Computed values

gas-phase dissociative ionization e⁻ + CH2=CMeCOOMe → CH3C(CH2)CO2⁺ (as loosely held pieces) + CH3 + 2 e⁻, parent molecule: methyl methacrylate; ωB97M-V//ωB97X-D3(BJ); thermochemical reaction threshold ΔE(0 K) 12.77 eV
the gas-phase dissociative electron attachment e⁻ + GaCl2(NH2) → GaCl(NH2) + Cl⁻; PBE0-D3(BJ)//ωB97X-D3(BJ) (remark: not checked against measurements); thermochemical reaction threshold ΔE(0 K) 0.77 eV
the gas-phase dissociative ionization e⁻ + W(CO)3(PH3) → W(CO)3⁺ + PH3 + 2 e⁻; r²SCAN-D4//ωB97X-D3(BJ) (remark: not checked against measurements); thermochemical reaction threshold ΔE(0 K) 9.80 eV
gas-phase dissociative ionization e⁻ + SiMe(NMe2)3 → SiMe(NMe2)2 + NMe2⁺ + 2 e⁻; r²SCAN-D4//ωB97X-D3(BJ) (remark: not checked against measurements; a ground state's spin is unsure; the ion is taken intact, though it has a lower isomer); thermochemical reaction threshold ΔE(0 K) 12.40 eV